First-principles data

| crystal | symmetry | method | calculated band gap [eV] |
|---|---|---|---|
| S2Sc4Te | Cmcm, #63 | r²SCAN+rVV10 | 0.00 |
| CaNb2O6 | Pbcn, #60 | HSE06 | 5.47 |
| AsLa3N2 | Pmmn, #59 | HSE06 | 0.84 |
| Al3IrTi2 | P6_3/mmc, #194 | r2SCAN | 0.00 |
| ScSe3 | P2_1/m, #11 | optB86b-vdW | 0.00 |
| I8PbTl6 | Fm-3m, #225 | r²SCAN+rVV10 | 2.33 |
| AgReO4 | I41/a | HSE06 | 4.22 |
| Nb5W4 | I4/mmm | r2SCAN | 0.00 |